InAl3As4 [P-43m], Zn on In's site, an ordered alloy
functional: r2SCAN meta-GGA
distance between Zn and its nearest neighbor As in the -1 charge state: 2.46 angstrom
displacement of Zn from the lattice site in charge state -1: 0.01 angstrom

luzonite Ga0.75Al0.25As [P-43m, #215], Zn interstitial defect (Zn_i), ordered alloy
functional: DD-RSH-CAM
remark: the guest may have taken a host atom's site
distance between Zn and its nearest neighbor As in the 0 charge state: 2.36 angstrom